When interstitial Si at the 30° Shockley partial in Si (Fd-3m) (Burgers vector 1/6⟨112⟩, line along ⟨110⟩, glide plane (111), core structure: glide set, with its core atoms paired along the line, one defect per 15.4 Å of line) is calculated with dielectric-dependent r2SCAN hybrid on r2SCAN geometries (remark: the same calculation in r2SCAN missed its lab check), the defect–dislocation interaction energy at EF = Eg/2 above the VBM, attraction counted as positive, charge 0 at the core and +2 in bulk is 1.58 eV.